Computed values

compound, system, functional, remark, transition-state energy relative to the separated reactants [eV], activation barrier from the adsorbed state [eV], "increase in TS energy caused by the inhibitor, relative to the uninhibited surface, each at its best site [eV]", "reaction energy with the products still adsorbed, referenced to the separated reactants [eV]", overall energy change of reaction from isolated reactants to isolated products [eV]
OH-terminated amorphous SiO₂ (4.1 OH nm⁻²), "reaction O-H* + HfCl4 → O-HfCl3* + HCl at a full inhibitor layer of (dimethylamino)trimethylsilane (bound by SiMe3(NMe2) + H* → SiC3H9* + C2H7N; 2.8 per nm²), 1.45 nm² surface unit cell", rev-vdW-DF2//r²SCAN+rVV10, not checked against measurements; one patch of a glass that a learned potential made; the slab has a lower form, 0.97, 1.36, 1.44, 0.29, 0.55